With r²SCAN+rVV10 shifted to the HSE06 gap, we obtain for Cl6 K1 Na2 Np1 in R3 a zero-frequency electronic refractive index of 1.62, a high-frequency relative permittivity of 2.62, a n at 589 nm of 1.64, a zero-frequency electronic birefringence Δn(0) of 0.011, a birefringence at 589 nm of 0.014 and a ν_d of 45. With r²SCAN+U shifted to the HSE06 gap, we obtain for Cd1 Ga4 Ni1 O8 in R3m a zero-frequency electronic refractive index of 1.95, a high-frequency relative permittivity of 3.81, a n at 589 nm of 2.00, a zero-frequency electronic birefringence Δn(0) of 0.005, a birefringence at 589 nm of 0.007 and an optical absorption edge at 1 μm⁻¹ (direct transitions only) of 3.19 eV. Calculations on spinel CdAl2S4 in Fd-3m with r²SCAN shifted to the HSE06 gap yield a zero-frequency electronic refractive index of 2.38, a high-frequency relative permittivity of 5.68, a n at 589 nm of 2.48, a ν_d of 20, an optical absorption edge at 1 μm⁻¹ (direct transitions only) of 3.64 eV and a calculated absorption onset energy minus bandgap of 0.11 eV. With r²SCAN+rVV10 shifted to the HSE06 gap, we obtain for Br6 Pb1 Pd1 Rb2 in Fm-3m a zero-frequency electronic refractive index of 2.98, a high-frequency relative permittivity of 8.89, a n at 589 nm of 0.77, an optical absorption edge at 1 μm⁻¹ (direct transitions only) of 1.06 eV, a calculated absorption onset energy minus bandgap of 0.06 eV and an optical absorption edge at 10 μm⁻¹ (direct transitions only) of 1.33 eV.